First-principles data

Compound	Symmetry	Case	Functional	Result
wurtzite GaP	P63mc	+1.5% biaxial strain in the (11-20) plane	LDA	strain energy E_s 5.325 meV atom⁻¹; mean in-plane stress (negative in compression) 2.820 GPa
NbKO₃	Amm2, orthorhombic	shear strain of +1.12% between the [001] and [100] directions	LDA	strain energy E_s 0.464 meV atom⁻¹; shearing stress 1.054 GPa
antiperovskite SnCa₃O	-	-3% [111] uniaxial strain	GAM	strain energy E_s 8.076 meV atom⁻¹; uniaxial stress (tension positive) -3.539 GPa
AcCsTeSe	R3m, rhombohedral	+0.5% [112̄0] uniaxial strain	MACE-MPA-0 (machine-learned potential)	strain energy E_s 0.138 meV atom⁻¹; uniaxial stress (tension positive) 0.203 GPa
MgO₂	Pa3̄, cubic	(001)-plane biaxial strain: -1.5%, cell clamped out of plane	PBEsol+D3(BJ)	strain energy E_s 4.711 meV atom⁻¹; mean in-plane stress (negative in compression) -5.631 GPa
ordered Ge₀.₅Si₀.₅C	R3m, rhombohedral	+1% [0001] uniaxial strain	GGA-PBEsol	strain energy E_s 1.577 meV atom⁻¹; uniaxial stress (tension positive) 4.426 GPa
AlGa₆AsSb₆	Imm2, orthorhombic	-0.5% [100] uniaxial strain	PET-OMAD-S (machine-learned potential)	strain energy E_s 0.147 meV atom⁻¹; uniaxial stress (tension positive) -0.358 GPa
InGa3As3N	Pm	+3.6% uniaxial strain along [001]	r²SCAN	strain energy E_s 10.34 meV atom⁻¹; uniaxial stress (tension positive) 4.439 GPa